Calculations on orthorhombic ScAlB10N12 (Imm2) with PBE+D3(BJ) yield a theoretical E_g of 2.96 eV.